Calculated properties

At the r2SCAN+rVV10 with HSE06 band edges level, a trigonal CuScS$_{2}$(11$\bar{2}$0)/cubic BAs(111)B heterostructure shows a valence band offset E$_{v}$(CuScS$_{2}$) − E$_{v}$(BAs) of -0.465 eV and a conduction band offset E$_{c}$(CuScS$_{2}$) − E$_{c}$(BAs) of -0.371 eV.
According to r2SCAN+rVV10 with HSE06 band edges, a zinc-blende BN(110)/monoclinic SrBi$_{2}$O$_{4}$(100) heterostructure has a valence band offset E$_{v}$(BN) − E$_{v}$(SrBi$_{2}$O$_{4}$) of -0.203 eV and a conduction band offset E$_{c}$(BN) − E$_{c}$(SrBi$_{2}$O$_{4}$) of 2.06 eV.